Calculated properties

Calculations on the point defect Au_Si in zinc-blende silicon carbide (charge-state-specific ground-state geometry) with DFT-HSE06 (remark: the spin is unsure; not checked against measurements) yield a relaxation volume for q = +1, EF at the VBM of 7.9 Å3, a charge-state +1 relaxation volume, Fermi level pinned to the conduction band edge of 7.5 Å3, a linear strain dependence of the formation energy under in-plane biaxial tension on (001), defect charge +1, Fermi level pinned at the valence band edge of -152 meV/%, a strain derivative of the defect formation energy for uniaxial stress along [110] (tensile strain positive), charge state +1, EF at the VBM, minimum over defect orientations of -104 meV/% and a strain coefficient of the formation energy (tension positive) for uniaxial loading along [110] with free lateral relaxation, most positive over orientations, charge +1, Fermi level at EV of -57 meV/%.
With RPBE//rev-vdW-DF2, we obtain for the reaction Cu(P(CH3)3)(acac)* → Cu(CH3C(O)CHC(CH2)O)(P(CH3)3)* + H* on Al-terminated θ-CuAl2(001) precovered with 16.4 H per nm² (1.83 nm² cell, acac: acetylacetonate) (remark: the surface itself rearranges; the layer rearranges into a higher form than its reference, and a lower one may exist; may include a further rebuilding of the surface; a lower path, on which other bonds change too, may exist) an Ea,app (from the gas-phase reactant) of 2.76 eV.
Calculations on an O atom (bonded to 3 In and 1 Zn; 2.74 Å from the defect) at an O vacancy holding one H (charge +1; as H on metal; the missing O was bonded to 3 In; nearest metals In at 1.9 Å, In at 2.0 Å, In at 2.1 Å, In at 3.6 Å and In at 3.7 Å) in amorphous indium zinc oxide with an atomic In:Zn ratio of 5:1 with HSE06 on r2SCAN geometries (remark: such values missed their lab check; a learned potential made the glass; the sign means little, as η is near 1) yield a ¹⁷O quadrupolar coupling constant C_Q of 3.32 MHz.
Calculations on the oxidation of the Si–Ge bond in Si(GeH3)3-GeH3 (a cluster model of SiGe) by aqueous H2O2 in the presence of F⁻ (3 more explicit waters, c(etchant) = 1 mol/L, etchant preassembled, oxidation in multiple steps) with LC-ωPBE-D3(BJ)/SMD//B3LYP-D4 (remark: this method missed its lab check; the change with temperature is unreliable; ωB97M-V's barriers for Ge and SiGe are far above those from measured etch rates) yield a log10 of the per-bond transition state theory rate in s⁻¹ at 80 °C with 1 M preformed etchant complex of -10.4.
Calculations on CH2 adsorbed on Si-terminated CoSi2(111) precovered with 5.4 N per nm² (lateral cell area: 1.12 nm²) with rev-vdW-DF2 (remark: the surface itself rearranges; the layer rearranges into a lower form than its reference; may include a further rebuilding of the surface; the layer is metastable) yield a d(C_ads–Si_surf), shortest of 1.82 Å, a d(C_ads–Co_surf), shortest of 2.12 Å and a r_max(C–H), adsorbate-internal bonds of 1.10 Å.
With DFT-HSE06, we obtain for a-In-W-Zn-O (In:W:Zn = 3:1:2) containing an H_i defect (EF at CBM, ½H2 as reference state, 155-atom structure no. 3) (remark: a learned potential made the glass; not checked against measurements) a minimum formation energy among the sites for charge +1 of -0.81 eV and a ΔEf(q = -1) at the lowest-energy site, with q = -1 limited to the hydride of 0.21 eV.
Calculations on polar orthorhombic (Pca21) HfO2 with Na on 6.25% of the cation sites and compensating vacancies on 4.69% of the O sites (stress-free, one quasi-random Hf30Na2O61 cell, single domain, axis 1 the long one and 3 along the polarization as counted from fluorite) with DFT-PBEsol (remark: not checked against measurements) yield a d31 piezoelectric coefficient of 4.8 pm/V, a d32 piezoelectric coefficient of -4.4 pm/V, a d15 piezoelectric coefficient of 4.2 pm/V and a d24 piezoelectric coefficient of 13.3 pm/V.
With ωB97M-V/SMD//B3LYP-D4 with 12 explicit outer waters, we obtain for the aqueous equilibrium [NbO(C2H3O2)(OH)2(H2O)2] ⇌ [NbO(C2H3O2)(OH)3(H2O)]⁻ + H⁺ (ligand, in any protonation state: acetate) (remark: this method missed its lab check; the method's mean absolute error on like measurements is 1.6 log units) an ionisation constant pKa at 25 °C of 4.3 and a ΔG° of reaction at 25 °C of 24.5 kJ mol⁻¹.
With binary-encounter-Bethe (BEB) theory on G0W0 levels//ωB97X-D3(BJ), we obtain for gaseous InMe2(SMe) (name: (methanethiolato)dimethylindium) (remark: not checked against measurements) a total ionization cross section at an incident electron energy of 70 eV of 18.7 Å², a total ionization cross section at an incident electron energy of 100 eV of 17.9 Å², a total ionization cross section at an incident electron energy of 200 eV of 14.0 Å², a total ionization cross section at an incident electron energy of 500 eV of 8.21 Å² and a total ionization cross section at an incident electron energy of 1000 eV of 4.99 Å².
Calculations on CF2 adsorbed on the clean adatom–rest-atom reconstructed Ge(111)-(2×2) surface (molecularly adsorbed at 0.60 per nm²) with r2SCAN+rVV10 (remark: at best metastable, as a reacted form is lower in r2SCAN+rVV10; a bond of the surface opens) yield an adsorbate net charge from Bader analysis of -0.77 e and a change in vacuum level on adsorption of 0.27 eV.
Calculations on the reaction In-O-H* + AlMe3 → In-O-AlMe2* + CH4 (next cycle's ligand exchange; following O-H* + InMe3 → O-InMe2* + CH4 and then O-InMe2* + H2O → O-InMe(OH)* + CH4 and then O-InMe(OH)* + H2O → O-In(OH)2* + CH4; the grafted In is bonded to one O and one OH of the surface) on OH-terminated α-cristobalite SiO2(101) with 4.9 OH nm⁻² as single silanols (lateral cell size 1.63 nm²) with r2SCAN+rVV10 (remark: the starting surface has a lower form) yield a calculated thin-slab band gap including surface states before the reaction of 5.02 eV and a calculated thin-slab Eg including surface states after reaction and desorption of any gaseous byproduct of 3.39 eV.
Calculations on the point defect Co_B in cubic boron nitride (neutral charge state, spin moment 2 μB, defect density 1×10²⁰ cm⁻³) with r2SCAN + T-matrix and Boltzmann transport (remark: this method missed its lab check; leaves out scattering by the defect's spin or reorientation; rough, as its electronic state depends on the k-points; the force constants are rough) yield a LTC at 300 K with the defect modelled solely by its mass difference ΔM of 373 W m⁻¹ K⁻¹ and a phonon thermal conductivity at 300 K with defect-induced force-constant changes but no mass difference of 359 W m⁻¹ K⁻¹.
With harmonic transition-state theory on RPBE//rev-vdW-DF2, we obtain for the reaction Ru(dmbd)(CO)2* → Ru(CO)2* + dmbd* on Ru(0001) (dmbd: 2,3-dimethylbutadiene) (remark: a ligand is bound by another atom than usual; an earlier saddle may be higher; only an estimate, as no saddle converged) a log10 of the reverse rate coefficient in s⁻¹ per surface site at 300 °C, for unit coverages of the reacting species of 5.8.
With r2SCAN with HSE06 band edges, we obtain for the point defect O_i in ordered Mg0.25Zn0.75Se (#215) (chemically ordered alloy, growth conditions giving the lowest formation energy, Δμ(O) = -3.04 eV with respect to elemental O) (remark: a lower state may be missing; not checked against measurements) a defect formation energy of the +1 charge state for EF at the valence band edge of 2.51 eV, a defect formation energy of the 0 charge state for EF at the valence band edge of 2.69 eV, a defect formation energy of the -2 charge state for EF at the valence band edge of 6.22 eV and a formation energy for EF in the middle of the band gap of 2.69 eV.
Calculations on an In atom (bonded to 5 O; 2.53 Å from the defect) at an O vacancy with one H 3.9 Å away (charge -1; as H on metal; the missing O was bonded to 2 In and 1 Ga; the metals nearest to the vacant site are In at 1.6 Å, In at 2.0 Å, In at 2.9 Å, In at 3.5 Å and Ga at 3.5 Å) in InGaZnO4 in a low-density amorphous state at 5.24 g/cm³ with DFT-r2SCAN (remark: such values missed their lab check, which had only other elements; a learned potential made the glass; metals trap two of the electrons, and in HSE06 such forms are almost never as stable as charge +1) yield a C_Q (e²qQ/h) of ¹¹⁵In of -151 MHz and an asymmetry parameter η of the electric field gradient tensor of 0.57.
Calculations on a Ga atom (bonded to 5 O; 3.91 Å from the defect) at an O vacancy holding one H (charge +1; as H on metal; the missing O was bonded to 2 In and 2 Ga; nearest metals Ga at 2.0 Å, In at 2.0 Å, In at 2.2 Å, Ga at 2.5 Å and Ga at 3.7 Å) in amorphous indium gallium oxide with an atomic In:Ga ratio of 2:1 with LAK on r2SCAN geometries (remark: such values missed their lab check; a learned potential made the glass) yield a ⁷¹Ga NMR quadrupolar coupling parameter C_Q of 13.8 MHz.
With one-shot HSE06 on r2SCAN+rVV10 orbitals and geometries, we obtain for a free-standing (001) slab of tetragonal (P42/nmc) HfO2 with 2 cation layers (indexing cell 3.6 Å × 3.6 Å × 5.2 Å, H2O uptake of 2 per 25 Å² per side) (remark: not checked against measurements; it may have no barrier to the lower form; the bare film was held to its symmetry; sensitive to the arrangement of H; only metastable) an ionization potential change ΔI compared with the bare slab (bulk valence band top to vacuum level, both faces averaged) of -2.00 eV.
Calculations on a nearest-neighbor Si_As–Sn_Ga pair in zinc-blende gallium(III) arsenide (#216) (charge-state-specific ground-state geometry) with DD-r2SCAN yield an Ω_rel at q = 0 of 9.7 Å3, a rate of change of formation energy with (001) in-plane biaxial tensile strain at charge 0 of -52 meV/%, a rate of change of the formation energy with uniaxial-stress tensile strain along [110], q = 0, lowest value over orientations of -26 meV/% and a strain derivative of the defect formation energy for uniaxial stress along [110] (tensile strain positive), charge state 0, maximum over defect orientations of -25 meV/%.
With DFT-r2SCAN, we obtain for N-substituted GaSb (F-43m, 3.12% N occupancy on the Sb site, 5.5×10²⁰ cm⁻³) (host at its undoped r2SCAN+rVV10 lattice constants, with regularly spaced neutral dopants) (remark: not checked against measurements) a calculated lattice-strain component of ΔEg upon doping of 0.182 eV.
With rev-vdW-DF2, we obtain for the reaction C2H4* → 2 CH2* on Si-terminated PtSi(011) (axes b < a < c) precovered with 15.8 Si per nm² (lateral cell area: 1.58 nm²) (remark: not checked against measurements; the surface itself rearranges; the layer rearranges into a higher form than its reference, and a lower one may exist; the search may have missed a lower arrangement of the layer) an energy change of the surface reaction, each species adsorbed on its own of 0.01 eV.
With HSE06 on r2SCAN+rVV10 geometries, we obtain for zinc blende GaN with Mg on 6.25% of the cation sites and Mo on 2.08% of the cation sites (stress-free, one quasi-random Ga44Mg3MoN48 cell) (remark: not checked against measurements) a VBM relative to wurtzite, aligned at the anions of -0.09 eV and a CBM offset from the wurtzite phase with alignment at the anions of 0.21 eV.
Calculations on Si-terminated IrSi(011) with one Si atom in the surface plane replaced by Rh (c > a > b cell setting) with BEEF-vdW on rescaled rev-vdW-DF2 geometries (remark: the same calculation in rev-vdW-DF2 missed its lab check on pure metals) yield a formation energy of substitutional Rh on the Si site (referenced to the elemental solids) of 1.99 eV.
Calculations on the reaction 2 Ni(EtCp)2(g) + 9/2 [AlH(CH3)2]2(g) → Ni2Al3(s) + 6 Al(CH3)3(g) + 4 cyclo[C(CHCH3)CHCHCHCH](g) + 13/2 H2(g) with rev-vdW-DF2 (remark: this method missed its lab check, putting depositions too far uphill) yield a ΔEel for the reaction of 2.64 eV, a Gibbs free energy of reaction at 200 °C and 1 bar partial pressure of each gas of -5.02 eV, a Gibbs free energy of reaction at 300 °C and 1 bar partial pressure of each gas of -6.41 eV and a Gibbs free energy of reaction at 400 °C and 1 bar partial pressure of each gas of -7.81 eV.
With DFT-r2SCAN, we obtain for In segregant at the coincidence interface between Rh(111) and β-Si3N4(0001) (substitutional at the Rh site under greatest compression, 1.56 nm² per solute, 25:3 supercell matching, rotation 30°, in-plane strain in Si3N4 of 2% and 2%) (remark: not checked against measurements; an idealized interface, with no sites tried inside the Si3N4) an impurity segregation energy with respect to the substitutional position in bulk Rh (negative = attractive) of 0.42 eV.
With DFT-r2SCAN, we obtain for an O atom (bonded to 2 Ga and 1 Zn; 3.72 Å from the defect) at interstitial H (charge -1; as a hydroxyl; nearest metals Ga at 2.4 Å, Zn at 2.6 Å, Zn at 2.7 Å, Zn at 3.1 Å and Ga at 3.2 Å) in amorphous Ga-Zn oxide (Ga:Zn = 2:1) (remark: such values missed their lab check; a learned potential made the glass; metals trap two of the electrons) a ¹⁷O quadrupolar coupling constant C_Q of 5.33 MHz and an asymmetry parameter η of the electric field gradient tensor of 0.44.
Calculations on a Hf atom (bonded to 5 O at 1.95 to 2.16 Å and 1 H at 2.04 Å; bonded to the added H; 0.6 Å into the amorphous HfO2 from the interface) at an O vacancy with added H (charge -1; 1.5 Å into the amorphous HfO2 from the interface) in a stack of amorphous HfO2 on amorphous SiO2 with DFT-HSE06 (remark: one small model of the interface) yield an IAO partial charge on Hf in the ground state of 1.56 e.
With rev-vdW-DF2, we obtain for a 4-atom Sb cluster on bare β-Si3N4(0001) (before reaction with the surface) (remark: the same calculation in r2SCAN+rVV10 missed its lab check; the surface is metastable, as it has a lower form; the flat form isn't level) an energy of the non-flat (heaped or upright) geometry referenced to the flat-lying geometry of -1.75 eV.
Calculations on a nearest-neighbor C_Al–Vac_O pair in alpha-aluminium oxide (M_tot = 0 μ_B at q = +1, M_tot = 1 μ_B at q = 0, metastable state at q = +1) with HSE06 + one-dimensional multiphonon theory (remark: it has rearranged away from the named sites; one charge is never the lowest (negative U); such values missed their lab check badly, and real capture can be far faster) yield a hole capture cross section by direct multiphonon emission at 300 K for the defect in charge state 0 of 4.8e-21 cm², a hole capture cross section by direct multiphonon emission at 150 K for the defect in charge state 0 of 2.9e-21 cm², a hole capture cross section by direct multiphonon emission at 450 K for the defect in charge state 0 of 1.6e-20 cm², a Cp (300 K, direct multiphonon capture, defect charge q = 0 before capture) of 3.8e-14 cm³/s and a thermal activation energy of σp near 300 K, hole capture by the defect in charge state 0 of 0.05 eV.
Calculations on the point defect N_i in zinc-blende boron arsenide (ground-state configuration along the migration path) with DFT-HSE06 (remark: not checked against measurements) yield a relaxation volume for q = +1, EF at the VBM of 12.7 Å3 and a charge-state +1 relaxation volume, Fermi level pinned to the conduction band edge of 11.7 Å3.
Calculations on the oxidation of the Si–Ge bond in SiH(GeH3)(OH)-GeH3 (a cluster model of SiGe) by aqueous H2O2 in the presence of F⁻ (3 more explicit waters, c(etchant) = 1 mol/L, etchant preassembled, oxidation in multiple steps) with r2SCAN-D4/SMD//B3LYP-D4 (remark: this method missed its lab check; the change with temperature is unreliable; ωB97M-V's barriers for Ge and SiGe are far above those from measured etch rates) yield a log10 of the per-bond transition state theory rate in s⁻¹ at 80 °C with 1 M preformed etchant complex of 3.7.
With RPBE on rescaled r2SCAN geometries, we obtain for a freestanding 1.82 nm thick membrane with (001) surface orientation, made of hafnium disilicide (HfSi2) (#63) (10-layer slab at 300 K, current in the [1-10] direction) (remark: not checked against measurements) a G_ball/W (ΔEF = -0.2 eV) of 5.86 G₀/nm, a G_ball/W (ΔEF = -0.1 eV) of 5.46 G₀/nm, a G_ball/W (ΔEF = +0.1 eV) of 2.78 G₀/nm and a G_ball/W (ΔEF = +0.2 eV) of 1.86 G₀/nm.
With r2SCAN+rVV10, we obtain for one N2 molecule in amorphous Nb2O5 (at one cell's bottleneck, in a ring of 7 Nb and 7 O atoms, centred 1.93 Å from the nearest atom of the undisturbed glass, closest contact N to O 2.31 Å, at the transition state) (remark: a learned potential made the glass; bonds of the glass change) a net AIM charge on the molecule of -0.05 e, a molecular bond length of 1.111 Å, a maximum atomic displacement of the glass of 0.49 Å and a glass strain energy of 0.87 eV.